Simulation summary

Task: estimate the PBE+D3(BJ) result for CaH2 (calcium hydride) [Fm-3m, no. 225] (pressure: 16 GPa).
Answer: calculated band gap 0.00 eV

Task: estimate the PBEsol result for fluorite-type cobalt disilicide.
Answer: a 5.327 Å, crystal density 5.059 g/cm3 and average nearest-neighbor distance 2.306 Å
In the lab, it shows a = 5.365 Å (cubic) and a density of 4.92 g/cm³ (CaF2 type).

Q: What does PBEsol give for ZrN (zirconium nitride) [F-43m, no. 216] (at the lattice parameters of NbN)?
A: The electronic density of states near the Fermi level (within about 0.2 eV) is 0.313 states/eV per atom and the average vF is 7.174 10⁵ m/s.

Task: estimate the PBE result for TaNbCo4 [F-43m, no. 216].
Answer: calculated band gap 0.00 eV

Task: estimate the PBE result for Li2TaSbO6 [R3, no. 146].
Answer: V/N 10.7 A^3/atom

Task: estimate the PBEsol result for a freestanding sheet of InSe (indium monoselenide) (+2% uniaxial strain along the shortest lattice vector).
Answer: a 4.083 Å, unit-cell edge length b 11.02 Å, average nearest-neighbor distance 2.654 Å, thickness excluding van der Waals radii 3.338 Å, shortest In nearest-neighbour distance 2.654 Å and distance from indium to the furthest atom in its first coordination sphere 2.757 Å

Task: estimate the vdW-DF2 result for zinc-blende aluminum phosphide (at the lattice parameters of GaP).
Answer: calculated lowest direct bandgap 2.822 eV
In the lab, unstrained AlP (F-43m) shows a smallest direct gap of 3.6 eV (298 K, at zone centre).

Q: What does PBEsol give for TiS (titanium monosulfide) [P-6m2, no. 187]?
A: The average vF is 2.207 10⁵ m/s.

Task: estimate the LDA result for MnZnTe2 [Cm].
Answer: largest local spin magnetic moment μ_spin 4.482 μ_B

Q: What does PBE+D3(BJ) give for 1T-tantalum disulfide?
A: The electronic density of states near the Fermi level (within about 0.2 eV) is 0.465 states/eV per atom, the average vF is 5.598 10⁵ m/s, the Voigt–Reuss–Hill shear modulus is 41.03 GPa, the E_VRH is 97.85 GPa, the elastic tensor component C11 is 184.5 GPa and the elastic tensor component C12 is 31.57 GPa.

Task: estimate the PBEsol result for TiWO5 [Pm, no. 6] (at the lattice parameters of HfWO5).
Answer: calculated band gap 0.61 eV

Q: What does LAK give for TiCrCN [R3m, no. 160] (remark: not the ground state)?
A: The calculated band gap is 0.00 eV.